[ωB97M-V//ωB97X-D3(BJ)] gas-phase product complex Mo(N(CH3)2)3(SiHCl2)·HN(CH3)2 from the silylation Mo(N(CH3)2)4 + SiH2Cl2, calculated as a singlet (remark: not checked against measurements): H(298 K) − ΣH(free reactants, 298 K) = -18.4 kJ/mol
[PBE0-D3(BJ)//ωB97X-D3(BJ)] reactant-side complex (gas-phase protolysis, Al(CH3O)2F + CH3OH → Al(CH3O)3 + HF), calculated as a singlet (remark: not checked against measurements): H(298 K) − ΣH(free reactants, 298 K) = -109.0 kJ/mol
[ωB97M-V//ωB97X-D3(BJ)] an intermediate of the gas-phase ligand exchange Pt(CH3)2(cod) + SiH(CH3)3 → PtH(CH3)(cod) + Si(CH3)4, singlet, whose only reacting bonds are the old Pt-C and the new Pt-H; cod: 1,5-cyclooctadiene (remark: not checked against measurements): H(298 K) − ΣH(free reactants, 298 K) = 3.9 kJ/mol
[PBE0-D3(BJ)//ωB97X-D3(BJ)] reactant adduct in the vapor-phase ligand-exchange step RhCl(PF3)2 + SiH2I2 → RhI(PF3)2 + SiH2ClI, calculated as a singlet (remark: not checked against measurements): H(298 K) − ΣH(free reactants, 298 K) = -93.5 kJ/mol
[PBE0-D3(BJ)//ωB97X-D3(BJ)] reactant complex of the gas-phase oxidative addition MoCp2 + GeH4 → MoH(GeH3)Cp2, spin multiplicity 3 (remark: not checked against measurements): H(298 K) − ΣH(free reactants, 298 K) = -11.1 kJ/mol
[PW6B95-D3(BJ)//ωB97X-D3(BJ)] product complex of the gas-phase ligand exchange Hf(N(CH3)2)4 + AlI3 → Hf(N(CH3)2)3I + Al(N(CH3)2)I2, calculated as a singlet (remark: not checked against measurements): H(298 K) − ΣH(free reactants, 298 K) = -274.4 kJ/mol
[PW6B95-D3(BJ)//ωB97X-D3(BJ)] product complex of the gas-phase ligand exchange Ti(CH3)CpCl2 + Al(CH3)3 → Ti(CH3)2CpCl + Al(CH3)2Cl, calculated as a singlet (remark: not checked against measurements): H(298 K) − ΣH(free reactants, 298 K) = -66.7 kJ/mol
[PBE0-D3(BJ)//ωB97X-D3(BJ)] reactant complex for gas-phase oxidative addition of N2H4 to IrCl3 to give Ir(NH2)2Cl3, spin multiplicity 3 (remark: not checked against measurements; strong spin-orbit coupling is left out): H(298 K) − ΣH(free reactants, 298 K) = -182.3 kJ/mol
[PW6B95-D3(BJ)//ωB97X-D3(BJ)] the reactant complex of the gas-phase protolysis Al(C2H5)F2 + HF → AlF3 + C2H6, singlet (remark: not checked against measurements): H(298 K) − ΣH(free reactants, 298 K) = -52.4 kJ/mol
[ωB97M-V//ωB97X-D3(BJ)] reactant adduct in the vapor-phase ligand-exchange step Si(OCH3)4 + Zn(C2H5)2 → Si(CH2CH3)(OCH3)3 + Zn(C2H5)(CH3O), calculated as a singlet (remark: not checked against measurements): H(298 K) − ΣH(free reactants, 298 K) = -35.0 kJ/mol
[ωB97M-V//ωB97X-D3(BJ)] product complex of the gas-phase silylation Hf(N(CH3)2)3Cp + SiH4 → Hf(N(CH3)2)2(SiH3)Cp + HN(CH3)2, calculated as a singlet (remark: not checked against measurements): H(298 K) − ΣH(free reactants, 298 K) = 33.8 kJ/mol
[PW6B95-D3(BJ)//ωB97X-D3(BJ)] intermediate of the gas-phase abstraction RhCl3 + GeH3 → RhCl2 + GeH3Cl, doublet (S = 1/2), with the breaking bond not yet broken and the forming bond already formed (remark: not checked against measurements; a ground state's spin is unsure): H(298 K) − ΣH(free reactants, 298 K) = -248.1 kJ/mol
[PBE0-D3(BJ)//ωB97X-D3(BJ)] reactant adduct in the vapor-phase ligand-exchange step MoO(CH3)3Cl + Al(CH3)3 → MoO(CH3)4 + Al(CH3)2Cl, calculated as a singlet (remark: not checked against measurements): H(298 K) − ΣH(free reactants, 298 K) = -56.5 kJ/mol
[ωB97M-V//ωB97X-D3(BJ)] reactant adduct in the vapor-phase ligand-exchange step SiH2F2 + BH3 → SiH3F + BH2F, calculated as a singlet (remark: not checked against measurements): H(298 K) − ΣH(free reactants, 298 K) = -59.8 kJ/mol
[ωB97M-V//ωB97X-D3(BJ)] reactant complex for gas-phase oxidative addition of CH3CH2I to IrCl(CO)2 to give Ir(C2H5)ClI(CO)2, calculated as a singlet (remark: not checked against measurements): H(298 K) − ΣH(free reactants, 298 K) = -103.3 kJ/mol
[r2SCAN-D4//ωB97X-D3(BJ)] the product complex of the gas-phase ligand exchange Mo(CH3)Cl4 + Al(CH3)3 → Mo(CH3)2Cl3 + Al(CH3)2Cl, doublet (remark: not checked against measurements): H(298 K) − ΣH(free reactants, 298 K) = -142.4 kJ/mol
[PW6B95-D3(BJ)//ωB97X-D3(BJ)] the product complex of the gas-phase silylation Sc(Me-amd)Cp2 + SiH4 → Sc(Me-amd)(SiH3)Cp + CpH, singlet; Me-amd: N,N'-dimethylacetamidinate (remark: not checked against measurements): H(298 K) − ΣH(free reactants, 298 K) = 144.5 kJ/mol
[PW6B95-D3(BJ)//ωB97X-D3(BJ)] reactant adduct in the vapor-phase ligand-exchange step GeCl(CH3)3 + Al(CH3)3 → Ge(CH3)4 + Al(CH3)2Cl, calculated as a singlet (remark: not checked against measurements): H(298 K) − ΣH(free reactants, 298 K) = -44.2 kJ/mol
[PW6B95-D3(BJ)//ωB97X-D3(BJ)] intermediate of the gas-phase ligand exchange Sc(acac)3 + AlH3 → ScH(acac)2 + AlH2(acac), singlet, with both the old and the new bonds, off the path; acac: acetylacetonate (remark: not checked against measurements): H(298 K) − ΣH(free reactants, 298 K) = -120.6 kJ/mol
[PBE0-D3(BJ)//ωB97X-D3(BJ)] encounter complex of the gas-phase protolysis MoO2Cl2 + CH3C(O)OH → MoO2(CH3C(O)O)Cl + HCl, calculated as a singlet (remark: not checked against measurements): H(298 K) − ΣH(free reactants, 298 K) = -40.2 kJ/mol
[r2SCAN-D4//ωB97X-D3(BJ)] product-side complex in the gas-phase protolytic ligand exchange Rh(CH3O)F5 + CH3OH → Rh(CH3O)2F4 + HF, doublet state (remark: not checked against measurements; spin-contaminated; a ground state's spin is unsure): H(298 K) − ΣH(free reactants, 298 K) = -134.4 kJ/mol
[PBE0-D3(BJ)//ωB97X-D3(BJ)] reactant complex of the gas-phase abstraction Cu(P(CH3)3)Cp + Cl → Cu(P(CH2)(CH3)2)Cp + HCl, doublet state (remark: not checked against measurements): H(298 K) − ΣH(free reactants, 298 K) = -236.7 kJ/mol
[PW6B95-D3(BJ)//ωB97X-D3(BJ)] intermediate of the gas-phase addition Nb((CH3)3CN)(N(CH3)2)3 + BH3 → NbH(BH2NC(CH3)3)(N(CH3)2)3, spin multiplicity 1, containing both the breaking and the forming bonds (remark: not checked against measurements): H(298 K) − ΣH(free reactants, 298 K) = -165.6 kJ/mol
[ωB97M-V//ωB97X-D3(BJ)] reactant complex of the gas-phase protolysis SiH2(N(CH3)2)(OH) + H2O → SiH(N(CH3)2)(OH)2 + H2, calculated as a singlet (remark: not checked against measurements): H(298 K) − ΣH(free reactants, 298 K) = -27.2 kJ/mol
[PBE0-D3(BJ)//ωB97X-D3(BJ)] reactant adduct in the vapor-phase ligand-exchange step Sn(CH3)Cl3 + Al(CH3)3 → Sn(CH3)2Cl2 + Al(CH3)2Cl, calculated as a singlet (remark: not checked against measurements): H(298 K) − ΣH(free reactants, 298 K) = -33.3 kJ/mol
[PBE0-D3(BJ)//ωB97X-D3(BJ)] reactant complex of the gas-phase ligand exchange Sb(N(CH3)2)3 + AlH3 → SbH(N(CH3)2)2 + AlH2(N(CH3)2), calculated as a singlet (remark: not checked against measurements): H(298 K) − ΣH(free reactants, 298 K) = -138.6 kJ/mol
[PBE0-D3(BJ)//ωB97X-D3(BJ)] product complex of the vapor-phase ligand redistribution SnH3Cl + AlH3 → SnH4 + AlH2Cl, calculated as a singlet (remark: not checked against measurements): H(298 K) − ΣH(free reactants, 298 K) = -109.3 kJ/mol
[PBE0-D3(BJ)//ωB97X-D3(BJ)] precursor complex for the gas-phase WBr5 + SiHCl → W(SiHBrCl)Br4 insertion, doublet state (remark: not checked against measurements; strong spin-orbit coupling is left out): H(298 K) − ΣH(free reactants, 298 K) = -132.3 kJ/mol
[PBE0-D3(BJ)//ωB97X-D3(BJ)] the product complex of the gas-phase protolysis Rh(EtCp)(chd) + HBr → Rh(chd)Br + EtCpH, singlet; EtCpH: 1-ethylcyclopentadiene, chd: 1,3-cyclohexadiene (remark: not checked against measurements): H(298 K) − ΣH(free reactants, 298 K) = -41.8 kJ/mol
[PW6B95-D3(BJ)//ωB97X-D3(BJ)] intermediate of the gas-phase ligand exchange Hf(N(CH3)2)3Cp + AlH3 → HfH(N(CH3)2)2Cp + AlH2(N(CH3)2), spin multiplicity 1, containing both the breaking and the forming bonds (remark: not checked against measurements): H(298 K) − ΣH(free reactants, 298 K) = -170.0 kJ/mol
[ωB97M-V//ωB97X-D3(BJ)] pre-reaction complex of the gas-phase protolysis VCl4 + HN(CH3)2 → V(N(CH3)2)Cl3 + HCl, doublet state (remark: not checked against measurements): H(298 K) − ΣH(free reactants, 298 K) = -86.1 kJ/mol
[ωB97M-V//ωB97X-D3(BJ)] reactant complex of the gas-phase ligand exchange Cu(P(CH3)3)(acac) + SiH2Cl2 → Cu(P(CH3)3)Cl + SiH2ClOC(CH3)(CHC(CH3)(O)), singlet; acac: acetylacetonate (remark: not checked against measurements): H(298 K) − ΣH(free reactants, 298 K) = -37.2 kJ/mol